First-principles data

Within DFT (r2SCAN), Pa2N2S [P-3m1] is found to have a Pa–N nearest-neighbor distance of 2.27 Å and a Pa–S nearest-neighbor distance of 2.93 Å.

monoclinic Sr5Ti2N6 [C2/c] was studied in DFT (r2SCAN), where its Ti–N nearest-neighbor distance equals 1.89 Å and its Sr–N nearest-neighbor distance equals 2.53 Å.

monoclinic Ba2LaThO6 [P2_1/c] was studied in DFT (r2SCAN), where its Th–O nearest-neighbor distance equals 2.28 Å, its La–O nearest-neighbor distance equals 2.39 Å and its Ba–O nearest-neighbor distance equals 2.68 Å.

trigonal BaSc2S3 [P-3m1] was studied in DFT (r2SCAN), where its Sc–S nearest-neighbor distance equals 2.62 Å and its Ba–S nearest-neighbor distance equals 3.10 Å.

antiperovskite FeCo3N was studied in DFT (r2SCAN), where its Co–N nearest-neighbor distance equals 1.86 Å and its Fe–Co nearest-neighbor distance equals 2.63 Å.

LaSc2Zn3 [P4/mmm] was studied in DFT (r2SCAN), where its Sc–Zn nearest-neighbor distance equals 2.85 Å and its La–Zn nearest-neighbor distance equals 3.26 Å.

Within DFT (r2SCAN), tetragonal V2WMn3 [P4/mmm] is found to have a V–Mn nearest-neighbor distance of 2.55 Å and a W–Mn nearest-neighbor distance of 2.64 Å.

orthorhombic Mg2ZrRh2 [Cmmm] was studied in DFT (r2SCAN), where its Mg–Rh nearest-neighbor distance equals 2.76 Å and its Zr–Rh nearest-neighbor distance equals 2.76 Å.

tetragonal CeCo9Ge4 [I4/mcm] was studied in DFT (r2SCAN), where its distance between nearest cobalt atoms equals 2.31 Å, its Co–Ge nearest-neighbor distance equals 2.36 Å and its Ce–Ge nearest-neighbor distance equals 3.24 Å.

Within DFT (r2SCAN), triclinic ZnGa5Al2 [P-1] is found to have a Ga–Al nearest-neighbor distance of 2.80 Å, a distance between nearest gallium atoms of 2.80 Å and a Zn–Ga nearest-neighbor distance of 2.80 Å.

trigonal Rb3Li2PdF9 [P-3m1] was studied in DFT (r2SCAN), where its Li–F nearest-neighbor distance equals 1.83 Å, its Pd–F nearest-neighbor distance equals 1.92 Å and its Rb–F nearest-neighbor distance equals 2.90 Å.

monoclinic Na3Mg2US6 [C2/m] was studied in DFT (r2SCAN), where its U–S nearest-neighbor distance equals 2.63 Å, its Mg–S nearest-neighbor distance equals 2.64 Å and its Na–S nearest-neighbor distance equals 2.87 Å.